Calculated properties

## RbLiO (space group Cmce, No. 64)
optB86b-vdW results
energy of formation: -1.54 eV/atom